DFT results

Crystal & Space group & Case & Theory & Remark & Conduction band minimum below the vacuum level [eV] & expt. \\
\hline
SnS (tin sulfide) & Pnma & (010) facet, film 8.0 angstroms in thickness & PBE & - & 3.96 & SnS (Pnma): electron affinity = 3.65 eV (single crystal, 300 K, XPS and IPES) \\
vacancy-ordered double perovskite Cs$_{2}$PtBr$_{6}$ & - & (110) facet, film 15.0 angstroms in thickness & PBEsol & - & 5.09 & - \\
HfTiO4 & I-4m2 & (100) surface, 7.8 Å film & PBEsol & - & 3.95 & - \\
BiSbTe$_{3}$ & R$\bar{3}$m & two-dimensional crystal, layer count 1 & LDA & - & 4.48 & - \\
GaAl$_{5}$N$_{6}$ (gallium aluminum nitride) & - & (10$\bar{1}$0)-oriented slab, approximately 9 Å in thickness, {11-20}-oriented in the parent hexagonal frame, scandium in place of the outermost aluminum & HSE06 & - & 1.56 & - \\
Ge$_{7}$C & Cm & (010) facet, film 7.6 angstroms in thickness & PBE+D3 & - & 4.55 & - \\
anhydrite (CaSO4) & Cmcm & (001) surface, 3.5 Å film & r2SCAN+D3(BJ) & - & 1.52 & - \\
HT-clinoenstatite MgSiO$_{3}$ & - & (001) facet, film 9.9 angstroms in thickness & HSE06@PBE & - & 2.78 & - \\
LiInO$_{2}$ (lithium indium oxide) & R$\bar{3}$m & (11$\bar{2}$0) facet, film 9.5 angstroms in thickness & LDA & - & 4.28 & - \\
MgSn$_{2}$GeO$_{4}$ & - & two-dimensional crystal & LDA & doubtful & 3.11 & - \\
WSeTe & Pnma & two-dimensional crystal, layer count 1 & PBE+D3(BJ) & - & 3.37 & - \\
Sr$_{2}$NI & R$\bar{3}$m & (11$\bar{2}$0) facet, film 5.9 angstroms in thickness & PBEsol & - & 2.45 & - \\